First-principles data

Compound	System	Theory	Remark	Result
O vacancy near the interface of HfO2 on SiO2 on Si(001)	0.1 Å into the amorphous SiO2 from interface 1, the upper (001) face of Si against SiO2	r²SCAN	one site in one model; one charge is only metastable; a lower electronic state wasn't relaxed; the same calculation in HSE06 missed its lab check	thermodynamic charge-state transition energy (0/-2) from the top of the silicon valence band 1.96 eV
an O vacancy with added H near the interface of SiO2 on Si(001)	0.5 Å into the amorphous SiO2 from interface 1	HSE06	one site in one model; this method missed its lab check	thermodynamic charge-state transition energy (+1/0) from the top of the silicon valence band 0.97 eV; thermodynamic charge-state transition energy (0/-1) from the top of the silicon valence band 0.99 eV
near-interfacial oxygen vacancy in the Al2O3/Si(001) system	6.7 Å into the amorphous Al2O3 from interface 2, the lower (001) face of Si against Al2O3, at a site bonded to 3 Al	HSE06	one site in one model; this method missed its lab check	thermodynamic charge-state transition energy (+1/0) from the top of the silicon valence band 0.89 eV; energy from the +1/0 defect level up to the conduction band minimum of silicon 0.23 eV; (+1/0) charge transition level above the a-Al2O3 VBM 3.78 eV; CTL (+1/0) depth below the a-Al2O3 CBM 1.66 eV
Si vacancy near the Si2N2O/Si(001) interface	0.9 Å into the Si from interface 2, at a site bonded to 1 N + 1 O + 2 Si	TASK	one site in one model; one charge is only metastable; a broken-symmetry spin state; the same calculation in HSE06 missed its lab check	thermodynamic charge-state transition energy (+1/0) from the top of the silicon valence band -0.19 eV